Relaxed structures from a DFT study of these cases:
- the sublimation Cd2(C12H28NP2Se2)2(Me)2(s) → Cd2(C12H28NP2Se2)2(Me)2(g) (C12H28NP2Se2 has SMILES CC(C)P(=[Se])(N=P([Se-])(C(C)C)C(C)C)C(C)C); molecular crystal
- the sublimation 1/2 Cd2(C12H28NP2Se2)2(Me)2(s) → CdC13H31NP2Se2(g) (C12H28NP2Se2 has SMILES CC(C)P(=[Se])(N=P([Se-])(C(C)C)C(C)C)C(C)C); molecular crystal
- gaseous Cd2(C12H28NP2Se2)2(Me)2 in the saturated vapor over solid Cd2(C12H28NP2Se2)2(Me)2 (C12H28NP2Se2 has SMILES CC(C)P(=[Se])(N=P([Se-])(C(C)C)C(C)C)C(C)C); molecular crystal
- gaseous CdC13H31NP2Se2 in the saturated vapor over solid Cd2(C12H28NP2Se2)2(Me)2 (C12H28NP2Se2 has SMILES CC(C)P(=[Se])(N=P([Se-])(C(C)C)C(C)C)C(C)C); molecular crystal
- gaseous Cd2(C12H28NP2Se2)2(Me)2 (C12H28NP2Se2 has SMILES CC(C)P(=[Se])(N=P([Se-])(C(C)C)C(C)C)C(C)C)
- gaseous CdC13H31NP2Se2, the monomer of Cd2(C12H28NP2Se2)2(Me)2 (C12H28NP2Se2 has SMILES CC(C)P(=[Se])(N=P([Se-])(C(C)C)C(C)C)C(C)C)

They can include metastable forms, forms that only their symmetry keeps from distorting, and reference structures, such as a clean host or a free molecule. Many lattices were held, and may come from another functional.

The crystal (CdC13H31NP2Se2), relaxed in rev-vdW-DF2 with the lattice free:
{"group": "P-1", "cell": {"a": 9.603, "b": 10.083, "c": 11.098, "alpha": 76.59, "beta": 80.91, "gamma": 68.42}, "sites": [["C", "2i", 0.0831, 0.9045, 0.7228], ["C", "2i", 0.1277, 0.095, 0.5428], ["C", "2i", 0.1613, 0.4823, 0.8916], ["C", "2i", 0.1715, 0.0073, 0.6716], ["C", "2i", 0.2124, 0.0088, 0.9278], ["C", "2i", 0.2138, 0.0965, 0.0226], ["C", "2i", 0.2671, 0.2887, 0.2507], ["C", "2i", 0.3194, 0.4166, 0.8306], ["C", "2i", 0.3654, 0.8896, 0.9126], ["C", "2i", 0.3837, 0.8145, 0.3011], ["C", "2i", 0.4074, 0.5204, 0.8099], ["C", "2i", 0.4875, 0.746, 0.5094], ["C", "2i", 0.4946, 0.6961, 0.3881], ["Cd", "2i", 0.1141, 0.4692, 0.3377], ["H", "2i", 0.0062, 0.1578, 0.5452], ["H", "2i", 0.0381, 0.0335, 0.2679], ["H", "2i", 0.0948, 0.4107, 0.9045], ["H", "2i", 0.0995, 0.587, 0.8345], ["H", "2i", 0.1013, 0.8297, 0.6587], ["H", "2i", 0.1065, 0.1859, 0.032], ["H", "2i", 0.1162, 0.8379, 0.8145], ["H", "2i", 0.1249, 0.9585, 0.96], ["H", "2i", 0.1531, 0.0217, 0.4762], ["H", "2i", 0.1691, 0.5023, 0.9835], ["H", "2i", 0.189, 0.1712, 0.5075], ["H", "2i", 0.1983, 0.239, 0.2191], ["H", "2i", 0.2346, 0.0249, 0.1141], ["H", "2i", 0.2687, 0.8353, 0.3459], ["H", "2i", 0.2935, 0.9449, 0.6655], ["H", "2i", 0.3046, 0.1425, 0.9963], ["H", "2i", 0.3318, 0.3306, 0.1697], ["H", "2i", 0.3451, 0.2058, 0.3155], ["H", "2i", 0.3551, 0.6199, 0.7429], ["H", "2i", 0.3673, 0.8199, 0.849], ["H", "2i", 0.3722, 0.7688, 0.554], ["H", "2i", 0.3797, 0.3142, 0.8922], ["H", "2i", 0.3843, 0.7833, 0.2124], ["H", "2i", 0.3936, 0.8189, 0.0039], ["H", "2i", 0.4056, 0.5527, 0.8988], ["H", "2i", 0.409, 0.9159, 0.2818], ["H", "2i", 0.4347, 0.3363, 0.4252], ["H", "2i", 0.4545, 0.9366, 0.8779], ["H", "2i", 0.467, 0.5954, 0.4086], ["H", "2i", 0.4741, 0.5281, 0.2236], ["H", "2i", 0.4855, 0.1534, 0.509], ["N", "2i", 0.2787, 0.2043, 0.723], ["P", "2i", 0.1563, 0.1288, 0.7776], ["P", "2i", 0.3144, 0.3506, 0.6891], ["Se", "2i", 0.0809, 0.7339, 0.1904], ["Se", "2i", 0.1669, 0.5403, 0.5611]]}

A free molecule (26 C, 2 Cd, 62 H, 2 N, 4 P and 4 Se atoms), relaxed in rev-vdW-DF2:
100
pbc="F F F"
H -3.685 1.538 2.006
H -2.892 0.429 0.861
H -2.108 0.813 2.417
H -4.573 -1.091 4.589
H -4.473 0.655 4.268
H -2.988 -0.271 4.601
H -5.453 -3.584 1.658
H -5.823 -2.499 3.024
H -5.843 -4.26 3.26
H -3.737 -5.598 3.41
H -2.148 -4.847 3.096
H -3.314 -5.078 1.76
H 3.685 -1.538 -2.006
H 2.892 -0.429 -0.861
H 2.108 -0.813 -2.417
H 4.573 1.091 -4.589
H 4.473 -0.655 -4.268
H 2.988 0.271 -4.601
H 3.737 5.598 -3.41
H 2.148 4.847 -3.096
H 3.314 5.078 -1.76
H 5.453 3.584 -1.658
H 5.823 2.499 -3.024
H 5.843 4.26 -3.26
H -4.911 -0.596 -2.671
H -3.352 -0.066 -1.989
H -4.644 -0.652 -0.908
H -5.29 -3.176 -0.929
H -4.489 -4.284 -2.076
H -5.571 -3.01 -2.681
H -0.536 -5.794 -0.047
H -0.868 -4.381 0.99
H 0.247 -4.232 -0.391
H -0.668 -4.045 -2.793
H -2.352 -4.533 -3.122
H -1.185 -5.726 -2.512
H 4.911 0.596 2.671
H 3.352 0.066 1.989
H 4.644 0.652 0.908
H 5.29 3.176 0.929
H 4.489 4.284 2.076
H 5.571 3.01 2.681
H 0.536 5.794 0.047
H 0.868 4.381 -0.99
H -0.247 4.232 0.391
H 0.668 4.045 2.793
H 2.352 4.533 3.122
H 1.185 5.726 2.512
H -4.781 -0.686 2.119
H -3.708 -3.218 4.183
H 4.781 0.686 -2.119
H 3.708 3.218 -4.183
H -3.138 -2.352 -2.991
H -2.744 -4.907 -0.673
H 3.138 2.352 2.991
H 2.744 4.907 0.673
H 3.033 -2.592 2.358
H 3.532 -2.131 0.699
H 2.595 -3.632 0.972
H -3.033 2.592 -2.358
H -3.532 2.131 -0.699
H -2.595 3.632 -0.972
N -3.09 -2.404 0.658
N 3.09 2.404 -0.658
Se -0.899 -2.047 3.111
Se 0.899 2.047 -3.111
Se -0.589 -1.345 -1.273
Se 0.589 1.345 1.273
C -3.076 0.623 1.928
C -3.969 -0.311 4.102
C -5.324 -3.437 2.742
C -3.214 -4.823 2.828
C 3.076 -0.623 -1.928
C 3.969 0.311 -4.102
C 3.214 4.823 -2.828
C 5.324 3.437 -2.742
C -4.163 -0.801 -1.888
C -4.811 -3.244 -1.919
C -0.687 -4.702 -0.047
C -1.501 -4.673 -2.44
C 4.163 0.801 1.888
C 4.811 3.244 1.919
C 0.687 4.702 0.047
C 1.501 4.673 2.44
C -3.794 -0.547 2.6
C -3.836 -3.454 3.112
C 3.794 0.547 -2.6
C 3.836 3.454 -3.112
C -3.656 -2.239 -2.022
C -1.844 -4.342 -0.984
C 3.656 2.239 2.022
C 1.844 4.342 0.984
C 2.737 -2.591 1.299
C -2.737 2.591 -1.299
P -2.907 -2.123 2.222
P 2.907 2.123 -2.222
P -2.372 -2.583 -0.744
P 2.372 2.583 0.744
Cd 0.834 -1.54 1.077
Cd -0.834 1.54 -1.077

A free molecule (26 C, 2 Cd, 62 H, 2 N, 4 P and 4 Se atoms), relaxed in rev-vdW-DF2:
100
pbc="F F F"
H -3.791 1.555 1.948
H -3.01 0.455 0.79
H -2.18 0.879 2.311
H -4.535 -1.052 4.591
H -4.505 0.689 4.232
H -2.98 -0.177 4.548
H -5.419 -3.607 1.697
H -5.797 -2.515 3.055
H -5.77 -4.274 3.311
H -3.632 -5.556 3.456
H -2.066 -4.773 3.108
H -3.244 -5.052 1.792
H 3.791 -1.555 -1.948
H 3.01 -0.455 -0.79
H 2.18 -0.879 -2.311
H 4.505 -0.689 -4.232
H 2.98 0.177 -4.548
H 4.535 1.052 -4.591
H 3.632 5.556 -3.456
H 2.066 4.773 -3.108
H 3.244 5.052 -1.792
H 5.419 3.607 -1.697
H 5.797 2.515 -3.055
H 5.77 4.274 -3.311
H -3.384 -0.106 -2.073
H -4.659 -0.658 -0.953
H -4.953 -0.661 -2.713
H -5.296 -3.191 -0.893
H -4.502 -4.326 -2.017
H -5.598 -3.076 -2.645
H -0.505 -5.757 -0.02
H -0.839 -4.328 0.992
H 0.264 -4.197 -0.4
H -0.676 -4.049 -2.798
H -2.356 -4.569 -3.103
H -1.164 -5.733 -2.483
H 4.953 0.661 2.713
H 3.384 0.106 2.073
H 4.659 0.658 0.953
H 5.296 3.191 0.893
H 4.502 4.326 2.017
H 5.598 3.076 2.645
H 0.505 5.757 0.02
H 0.839 4.328 -0.992
H -0.264 4.197 0.4
H 0.676 4.049 2.798
H 2.356 4.569 3.103
H 1.164 5.733 2.483
H -4.816 -0.7 2.119
H -3.65 -3.166 4.193
H 4.816 0.7 -2.119
H 3.65 3.166 -4.193
H -3.172 -2.416 -3
H -2.723 -4.904 -0.648
H 3.172 2.416 3
H 2.723 4.904 0.648
H 2.647 -3.422 1.88
H 3.578 -2.065 1.172
H 2.774 -3.249 0.1
H -2.647 3.422 -1.88
H -3.578 2.065 -1.172
H -2.774 3.249 -0.1
N -3.091 -2.386 0.649
N 3.091 2.386 -0.649
Se -0.887 -1.942 3.081
Se 0.887 1.942 -3.081
Se -0.623 -1.32 -1.32
Se 0.623 1.32 1.32
C -3.16 0.656 1.861
C -3.971 -0.262 4.074
C -5.279 -3.445 2.777
C -3.136 -4.779 2.854
C 3.16 -0.656 -1.861
C 3.971 0.262 -4.074
C 3.136 4.779 -2.854
C 5.279 3.445 -2.777
C -4.193 -0.838 -1.935
C -4.828 -3.284 -1.885
C -0.664 -4.667 -0.04
C -1.496 -4.684 -2.427
C 4.193 0.838 1.935
C 4.828 3.284 1.885
C 0.664 4.667 0.04
C 1.496 4.684 2.427
C -3.823 -0.522 2.573
C -3.786 -3.42 3.126
C 3.823 0.522 -2.573
C 3.786 3.42 -3.126
C -3.681 -2.277 -2.03
C -1.832 -4.334 -0.974
C 3.681 2.277 2.03
C 1.832 4.334 0.974
C 2.692 -2.702 1.051
C -2.692 2.702 -1.051
P -2.9 -2.079 2.206
P 2.9 2.079 -2.206
P -2.38 -2.577 -0.756
P 2.38 2.577 0.756
Cd 0.843 -1.536 1.026
Cd -0.843 1.536 -1.026

A free molecule (13 C, 1 Cd, 31 H, 1 N, 2 P and 2 Se atoms), relaxed in rev-vdW-DF2:
50
pbc="F F F"
H 2.176 3.166 -4.711
H 3.673 2.283 -4.263
H 3.247 3.805 -3.426
H -0.195 -2.605 -3.224
H 0.744 -1.679 -2.02
H 0.061 -0.855 -3.446
H -3.578 -1.146 -2.399
H -2.661 -2.134 -3.557
H -2.482 -0.36 -3.567
H -2.664 -1.239 1.421
H -3.535 -1.759 -0.046
H -4.351 -0.732 1.152
H -3.828 1.703 1.383
H -2.503 2.452 0.451
H -2.134 1.295 1.761
H 1.78 -3.78 1.403
H 2.178 -2.776 -0.019
H 0.477 -2.971 0.492
H -0.341 -1.817 2.689
H 0.843 -0.982 3.729
H 0.935 -2.744 3.517
H 1.003 3.422 2.128
H 0.181 2.62 0.761
H 1.942 2.889 0.71
H 3.524 1.414 2.141
H 2.831 0.382 3.42
H 2.685 2.149 3.53
H -1.613 -2.194 -1.237
H -3.591 0.62 -0.868
H 2.682 -1.545 2.104
H 0.513 1.075 2.745
N -0.254 -0.256 0.346
Se -0.895 1.893 -2.082
Se 2.879 0.129 -0.638
Cd 1.741 1.774 -2.385
C 2.842 2.892 -3.883
C -0.124 -1.641 -2.695
C -2.611 -1.239 -2.916
C -3.388 -0.923 0.653
C -2.834 1.526 0.943
C 1.513 -2.864 0.853
C 0.715 -1.796 3.001
C 1.098 2.629 1.369
C 2.674 1.298 2.832
C -1.431 -1.366 -1.949
C -2.906 0.356 -0.043
C 1.632 -1.65 1.78
C 1.354 1.286 2.057
P -1.258 0.103 -0.838
P 1.253 -0.105 0.841

A free molecule (13 C, 1 Cd, 31 H, 1 N, 2 P and 2 Se atoms), relaxed in rev-vdW-DF2:
50
pbc="F F F"
H 3.719 -4.113 2.494
H 2.24 -4.485 3.44
H 3.322 -3.158 3.956
H -0.814 -3.517 -2.061
H -0.882 -2.527 -0.577
H 0.635 -3.34 -1.039
H 2.063 -2.412 -2.994
H 1.361 -1.182 -4.079
H 0.648 -2.808 -4.003
H -0.59 1.886 -2.6
H -0.103 0.744 -3.882
H 0.584 2.382 -3.845
H 2.321 3.051 -2.175
H 2.813 1.944 -0.865
H 1.184 2.677 -0.854
H -4.396 -0.384 -0.028
H -3.142 -1.533 0.514
H -2.864 -0.521 -0.931
H -2.463 2.043 -0.642
H -2.629 2.776 0.976
H -4.051 2.086 0.164
H 1.811 1.311 1.56
H 1.391 0.709 3.184
H 1.625 2.455 2.918
H -1.01 1.035 4.108
H -2.122 2.151 3.271
H -0.634 2.775 4.017
H -0.727 -1.121 -2.682
H 2.229 0.661 -2.937
H -3.15 0.516 1.956
H -0.396 2.558 1.491
N -0.258 0.329 -0.275
Se 2.747 -1.05 -0.261
Se -0.736 -1.567 2.391
Cd 1.772 -2.275 1.885
C 2.902 -3.684 3.088
C -0.249 -2.812 -1.43
C 1.12 -2.015 -3.402
C 0.257 1.54 -3.214
C 1.971 2.256 -1.499
C -3.311 -0.539 0.076
C -2.97 1.953 0.332
C 1.23 1.531 2.467
C -1.062 1.925 3.462
C 0.179 -1.603 -2.267
C 1.417 1.087 -2.32
C -2.711 0.571 0.944
C -0.263 1.698 2.176
P 0.895 -0.28 -1.191
P -0.903 0.275 1.181
